DFT results

## (111) face of silicon whose topmost atoms each carry a single chlorine atom, O atom (in C4H10AlO; bonded to C and Al) of reacted AlMe2(OiPr) (split into C4H10AlClO (with Cl from the slab, with no bond to the surface) and CH3 (on Si)), coverage 0.87 × 10¹⁴ cm⁻²
HSE06 ΔSCF on r2SCAN+rVV10 geometries results
remark: not checked against measurements; other products may be lower
shift in oxygen 1s binding energy from that of oxygen bonded to carbon and aluminum in dimethylaluminium isopropoxide vapour: -0.46 eV

## amorphous 4:1:1 indium-gallium-zinc oxide, O atom (bonded to 3 In and 1 Ga; 3.62 Å from the defect) at an O vacancy (charge 0; the missing O was bonded to 3 In and 1 Zn; nearest metals In at 1.9 Å, In at 2.2 Å, Zn at 2.5 Å, In at 2.6 Å and Ga at 3.2 Å)
HSE06 on r2SCAN geometries results
remark: such values missed their lab check; a learned potential made the glass
¹⁷O quadrupole coupling constant (C_Q): 2.90 MHz